Calculated properties

Within HSE, Mg(Si) in 4H-SiC (in its lowest form at each charge) (remark: not checked against measurements) is found to have a lowest of the three principal elastic dipole components, charge -2, Fermi level pinned to the VBM (positive = lattice dilation) of 9.7 eV, an intermediate principal value of the elastic dipole tensor (positive = expansive) for charge state -2, Fermi level at the VBM of 9.7 eV and a P_1 in the -2 charge state for E_F = E_v (elastic dipole principal values ordered P_1 ≥ P_2 ≥ P_3, positive for dilatation of the crystal) of 15.8 eV.